DFT results

reaction Rh(acac)(CO)2* → Rh(CO)2* + acac* on Al/Rh-terminated RhAl(110), acac: acetylacetonate
functional: harmonic transition-state theory on rev-vdW-DF2
remark: this method missed its lab check on barriers; the barrier may be too low, as DFT didn't follow the whole path
log10 of the forward rate constant in s⁻¹ (200 °C): 9.5
log10 of the forward rate constant in s⁻¹ (300 °C): 10.4
log10 of the forward rate constant in s⁻¹ (400 °C): 11.0
log10 of the backward rate constant in s⁻¹ (300 °C, per site at unit coverages): 3.4
log10 of the reaction probability per collision from the gas (300 °C): 0.0

splitting of Ir(C₂H₄)₂* into Ir(C₂H₄)* + C₂H₄* on the mixed aluminum/iridium-terminated IrAl(110) surface
functional: harmonic transition-state theory on RPBE//rev-vdW-DF2
log10 of the forward rate constant in s⁻¹ (200 °C): 4.6
log10 of the forward rate constant in s⁻¹ (300 °C): 6.1
log10 of the forward rate constant in s⁻¹ (400 °C): 7.1
log10 of the backward rate constant in s⁻¹ (300 °C, per site at unit coverages): 3.2

CHNH₂(a) → CHNH(a) + H(a) on the (110) face of CsCl-prototype RuSi terminated by both Ru and Si
functional: harmonic transition-state theory on optB88-vdW//rev-vdW-DF2
remark: the same calculation in rev-vdW-DF2 missed its lab check on barriers
log10 of the forward rate constant in s⁻¹ (200 °C): 2.5
log10 of the forward rate constant in s⁻¹ (300 °C): 4.3
log10 of the forward rate constant in s⁻¹ (400 °C): 5.6
log10 of the backward rate constant in s⁻¹ (300 °C, per site at unit coverages): 4.8

surface reaction CH₃N(C)CH₂CH(CH₃)O(ads) + O(ads) → CH₃N(C)CH₂CH(CH₂)O(ads) + OH(ads) on Ni(111)
functional: harmonic transition-state theory on optB88-vdW//rev-vdW-DF2
remark: the same calculation in rev-vdW-DF2 missed its lab check on barriers
log10 of the forward rate constant in s⁻¹ (200 °C, per site at unit coverages): -6.5
log10 of the forward rate constant in s⁻¹ (300 °C, per site at unit coverages): -3.1
log10 of the forward rate constant in s⁻¹ (400 °C, per site at unit coverages): -0.7
log10 of the backward rate constant in s⁻¹ (300 °C, per site at unit coverages): 3.7

Pt(CH₂)(ads) → Pt(ads) + CH₂(ads) on PtSi(011) (Si termination, axis order b < a < c)
functional: harmonic transition-state theory on RPBE//rev-vdW-DF2
remark: the saddle has no imaginary mode on a rigid slab
log10 of the forward rate constant in s⁻¹ (200 °C): 6.7
log10 of the forward rate constant in s⁻¹ (300 °C): 7.7
log10 of the forward rate constant in s⁻¹ (400 °C): 8.4
log10 of the backward rate constant in s⁻¹ (300 °C, per site at unit coverages): 11.3

the reaction TiBr3* → TiBr2* + Br* on Si/Ti-terminated C54-TiSi2(131) (axes a < b < c)
functional: harmonic transition-state theory on r2SCAN+rVV10//rev-vdW-DF2
remark: the same calculation in rev-vdW-DF2 missed its lab check on barriers
log10 of the forward rate constant in s⁻¹ (200 °C): 6.5
log10 of the forward rate constant in s⁻¹ (300 °C): 7.5
log10 of the forward rate constant in s⁻¹ (400 °C): 8.2
log10 of the backward rate constant in s⁻¹ (300 °C, per site at unit coverages): 6.1

breakdown of CHCCHCHC already adsorbed on iridium (111) into CCHCHC* and CH*
functional: harmonic transition-state theory on RPBE//rev-vdW-DF2
remark: no saddle, as the path falls straight to the products
log10 of the forward rate constant in s⁻¹ (200 °C): 2.8
log10 of the forward rate constant in s⁻¹ (300 °C): 4.6
log10 of the forward rate constant in s⁻¹ (400 °C): 5.8
log10 of the backward rate constant in s⁻¹ (300 °C, per site at unit coverages): 2.1

CH₃C(N)NC(CH₂)O* dissociation to CH₃C(N)NC(CH)O* + H* at the (111) surface of copper
functional: harmonic transition-state theory on optB88-vdW//rev-vdW-DF2
remark: the same calculation in rev-vdW-DF2 missed its lab check on barriers
log10 of the forward rate constant in s⁻¹ (200 °C): -0.7
log10 of the forward rate constant in s⁻¹ (300 °C): 1.8
log10 of the forward rate constant in s⁻¹ (400 °C): 3.5
log10 of the backward rate constant in s⁻¹ (300 °C, per site at unit coverages): 8.3

*Al(CH₃)₂Cl₂ → *Al(CH₃)₂Cl + *Cl on the Al/Ni-terminated NiAl(110) facet
functional: harmonic transition-state theory on r2SCAN+rVV10//rev-vdW-DF2
remark: the same calculation in rev-vdW-DF2 missed its lab check on barriers
log10 of the forward rate constant in s⁻¹ (200 °C): 8.4
log10 of the forward rate constant in s⁻¹ (300 °C): 9.1
log10 of the forward rate constant in s⁻¹ (400 °C): 9.6
log10 of the backward rate constant in s⁻¹ (300 °C, per site at unit coverages): 7.5

reaction PhEt* + O* → cyclo[C(CHCH3)CHCHCHCHCH]* + OH* on Mo(111), PhEt: ethylbenzene
functional: harmonic transition-state theory on rev-vdW-DF2
remark: this method missed its lab check on barriers
log10 of the forward rate constant in s⁻¹ (200 °C, per site at unit coverages): 6.5
log10 of the forward rate constant in s⁻¹ (300 °C, per site at unit coverages): 7.6
log10 of the forward rate constant in s⁻¹ (400 °C, per site at unit coverages): 8.4
log10 of the backward rate constant in s⁻¹ (300 °C, per site at unit coverages): 9.2

splitting of chemisorbed SiH₃Br into adsorbed SiH₂Br and a hydrogen adatom on Si-terminated Mo₅Si₃(110)
functional: harmonic transition-state theory on RPBE//rev-vdW-DF2
remark: the barrier may be too low, as DFT didn't follow the whole path; it probably has a faster way to split
log10 of the forward rate constant in s⁻¹ (200 °C): 12.7
log10 of the forward rate constant in s⁻¹ (300 °C): 12.7
log10 of the forward rate constant in s⁻¹ (400 °C): 12.7
log10 of the backward rate constant in s⁻¹ (300 °C, per site at unit coverages): 6.4
log10 of the reaction probability per collision from the gas (300 °C): -0.1

Ru(cyclo[CCHCHCHCHCH])(chd)* dissociation on Ru(10-15) (forming Ru(chd)* + cyclo[CCHCHCHCHCH]*), chd: 1,3-cyclohexadiene
functional: harmonic transition-state theory on optB88-vdW//rev-vdW-DF2
remark: the same calculation in rev-vdW-DF2 missed its lab check on barriers
log10 of the forward rate constant in s⁻¹ (200 °C): -1.3
log10 of the forward rate constant in s⁻¹ (300 °C): 1.2
log10 of the forward rate constant in s⁻¹ (400 °C): 2.9
log10 of the backward rate constant in s⁻¹ (300 °C, per site at unit coverages): -0.9

splitting of chemisorbed SiBrI₂ into adsorbed SiI₂ and a bromine adatom on Si-terminated Mo₃Si(110)
functional: harmonic transition-state theory on r2SCAN+rVV10//rev-vdW-DF2
remark: the same calculation in rev-vdW-DF2 missed its lab check on barriers
log10 of the forward rate constant in s⁻¹ (200 °C): 7.9
log10 of the forward rate constant in s⁻¹ (300 °C): 8.7
log10 of the forward rate constant in s⁻¹ (400 °C): 9.3
log10 of the backward rate constant in s⁻¹ (300 °C, per site at unit coverages): 9.6

reaction CHC* → CH* + C* on the Si-terminated tetragonal MoSi₂(112) surface
functional: harmonic transition-state theory on rev-vdW-DF2
remark: this method missed its lab check on barriers; a much lower path may exist
log10 of the forward rate constant in s⁻¹ (200 °C): -8.4
log10 of the forward rate constant in s⁻¹ (300 °C): -4.6
log10 of the forward rate constant in s⁻¹ (400 °C): -1.9

elementary step AlH₃Br* + ScBr₂* → AlH₂Br* + ScHBr₂* on Al/Sc-terminated Al₃Sc(111)
functional: harmonic transition-state theory on optB88-vdW//rev-vdW-DF2
remark: the same calculation in rev-vdW-DF2 missed its lab check on barriers; a lower minimum lies just before the saddle; further bonds break past the saddle
log10 of the forward rate constant in s⁻¹ (200 °C, per site at unit coverages): 13.0
log10 of the forward rate constant in s⁻¹ (300 °C, per site at unit coverages): 13.1
log10 of the forward rate constant in s⁻¹ (400 °C, per site at unit coverages): 13.1

*TiBr₄ + *AlH₂ → *AlH₂Br + *TiBr₃ on Al-terminated Al₃Ti(110)
functional: harmonic transition-state theory on rev-vdW-DF2
remark: this method missed its lab check on barriers; the program warned about an electronic state
log10 of the forward rate constant in s⁻¹ (200 °C, per site at unit coverages): 10.4
log10 of the forward rate constant in s⁻¹ (300 °C, per site at unit coverages): 10.8
log10 of the forward rate constant in s⁻¹ (400 °C, per site at unit coverages): 11.1
log10 of the backward rate constant in s⁻¹ (300 °C, per site at unit coverages): 10.2